Computed values

- rhombohedral TiSnPtS6 [R3], two-dimensional crystal, 2L: DFT (LDA) hole mass (harmonic mean over directions) 0.469 m_e
- monoclinic Ca4PdIn (001) [C2/c], d_slab = 11.2 Å: r²SCAN+SOC (remark: doubtful: it includes the strain energy of another functional's geometry) surface energy 0.7 J/m2
- Li4Sn2SO5 [Cm]: DFT-PBEsol mean distance from O to its 4 nearest neighbours 1.999 Å, mean distance from S to its 4 nearest neighbours 2.446 Å
- monoclinic TiSn4S9Se [Cm], two-dimensional crystal, 2L: rVV10 ionization energy 6.2 eV
- monoclinic ordered Hg0.5Zn0.5S0.5Se0.5 [Cm]: Stillinger-Weber (force field) volume 24 Å³/atom
- SrAlNbO5 [C2/c], neutral Al vacancy, 32-atom cell, from the pure elements: rVV10 (remark: doubtful: it includes the strain energy of another functional's geometry) formation energy 12.0 eV
- monoclinic ScTl5S4 [C2/m], two-dimensional crystal, layer number N = 1: DFT (LDA) (remark: doubtful: the gap is so narrow that the bands may be inverted) hole mass (harmonic mean over directions) 0.272 m_e
- TlSe-type In0.5Ga0.5Te, Ta-for-In substitution, 1-in-8 replacement: DFT-r2SCAN (remark: doubtful: the moment doesn't fit the electron count, so bands are partly filled on this k-mesh) calculated gap between filled and empty levels 0.000 eV
- shandite-type Pd3Pb2Se2, neutral Pb self-interstitial, 28-atom supercell: DFT-r2SCAN largest shift of a host atom 2.598 Å
- tetragonal BaCe2ZnS5 [I4/mcm]: DFT-PBEsol lattice constant a 7.718 Å, lattice constant c 13.50 Å; vs lab value: a = 7.91, c = 13.658 Å (tetragonal)
- monoclinic CuIn2Se3Cl (010) [Cm], d_slab = 10.2 Å: DFT-r2SCAN ionization energy 5.5 eV
- FeCo4Pd3B8 [P1]: PET-OMat-S (machine-learned potential) shear modulus (Hill average) 91.79 GPa, Young's modulus (Hill average) 246.5 GPa, highest zone-centre vibration of the computed cell 788.9 cm⁻¹, energy of mixing from CoPdB2 and FeCoB2 in the P21/c structure 5.913 meV/atom, Poisson's ratio (Hill average) 0.343, longitudinal speed of sound in a polycrystal 6.832 km/s
- rhombohedral In5N3As2 (11-20) [R-3m], d_slab = 6.9 Å: r²SCAN+D4 work function 4.6 eV
- tetragonal La2Pd3Ga4Sn [P-4m2], neutral La on the Ga site (site 3 of 3), 30-atom supercell: DFT-PBEsol density of states within about 0.4 eV of the Fermi level 0.521 states/eV per atom
- cubic Fe5Al8 [I-43m], Bi-for-Fe substitution (13-fold site), 1-in-10 replacement: DFT (LDA) (remark: doubtful: it includes the strain energy of another functional's geometry) substitution energy 3.5 eV
- trigonal ordered SrNi2Ge0.5Si0.5 (10-10) [P-3m1], d_slab = 3.5 Å: GAM (remark: doubtful: it includes the strain energy of another functional's geometry) surface energy 1.3 J/m2